Simulation summary

| Formula | Case | Method | Remark | Result |
|---|---|---|---|---|
| glassy InGaZnO4 | In atom (bonded to 5 O at 2.09 to 2.24 Å), defect-free, quenched sample 1 | LAK on r²SCAN geometries | such values missed their lab check, which had only other elements; a learned potential made the glass | quadrupole coupling C_Q of ¹¹⁵In 313 MHz |
| hydroxylated α-cristobalite SiO2(101) (single silanols, 4.9 OH/nm²) | Cl atom (in CHCl2HfO2; bonded to Hf; one of 2 alike) of the adsorbed product of the step O-HfCl3* + HCOOH → O-HfCl2(O2CH)* + HCl (earlier: HfCl4 binds at O-H and loses Cl as HCl), coverage 0.61 per nm² | PBEsol ΔSCF on r²SCAN+rVV10 geometries | its lab check passed, but had no case like this; the product may have lower forms | core-level Cl 2p3/2 binding energy (from the vacuum level of the adsorbate-free surface, calibrated to one measured line) 204.82 eV |